Within r2SCAN meta-GGA, Li2SiN2 (space group I-42d) is found to have a density of 2.53 g/cm³, an energy above competing phases of -51 meV/atom and a cohesive energy of 4.60 eV/atom. Within r2SCAN meta-GGA, CsTl2TaS4 (space group I-42m) is found to have a density of 5.54 g/cm³, an energy above competing phases of 16 meV/atom and a cohesive energy of 4.12 eV/atom.